MoRu2Si (molybdenum ruthenium silicide) (P4/mmm, no. 123), (110) slab, film thickness 8.1 Å; r2SCAN+SOC; E_surf 2.56 J/m^2
ZrNiInSe3 (zirconium nickel indium selenide) (Cmcm, no. 63), Ni_Zr^{0} defect, 36-atom supercell, referenced to the pure elements; DFT-PBEsol; formation enthalpy 4.20 eV
Zr3GaSe (Cmcm); MACE-MPA-0 (machine-learned potential) (remark: doubtful: it relaxed to a cell whose proportions differ from the given one's by over 8%); Voigt–Reuss–Hill shear modulus 41.78 GPa; VRH Young's modulus 110.9 GPa; Γ-point frequency of the computational cell's topmost phonon branch 284.9 1/cm; Hill-averaged Poisson ratio 0.327; speed of sound (longitudinal, polycrystalline) 4.918 km s⁻¹; transverse sound velocity vt of the polycrystalline aggregate 2.494 km s⁻¹
LaPdGa2Al4 (P4/mmm); DFT-r2SCAN; electronic density of states near the Fermi level (within about 0.4 eV) 0.220 states/eV per atom
NaBaAgSnSe4 (I-4), (100) surface, 3.7 Å film; N12-SX; valence band maximum below the vacuum level 6.18 eV
AlB2-type ZrB2 (P6/mmm), P substituting for B, 1 in 16; DFT-PBEsol; ΔE_sub 1.96 eV
Mg-Sc-Ni compound MgSc2Ni (P4/mmm, no. 123), Zn_Mg defect, 1 in every 8 substituted; DFT-r2SCAN; ΔE_sub -0.29 eV
NaGaBr4 (sodium gallium bromide) (Pnma, no. 62); DFT-HSE06; lattice parameter along the a axis 14.06 Å; cell parameter along the b axis 7.669 Å; unit-cell edge length c 7.797 Å
Sr6S5Se (C2/m, no. 12), (010) slab, film thickness 6.4 Å; DFT-HSE06; valence band maximum below the vacuum level 4.21 eV
AlSeO4F (P-1), neutral Al vacancy (site 1 of 2), 28-atom cell, from the pure elements; MACE-MPA-0+D3(BJ) (machine-learned potential) (remark: doubtful); formation enthalpy 13.56 eV
La2YO3 (lanthanum yttrium oxide) (P-3m1, no. 164); DFT-PBEsol; volume 15.5 A^3/atom
Cd3Se2Te (Fdd2, no. 43), As_Se defect (site 2 of 3), 1 in every 8 substituted; DFT-HSE06 (remark: doubtful: it includes the strain energy of another functional's geometry); ΔE_sub 2.34 eV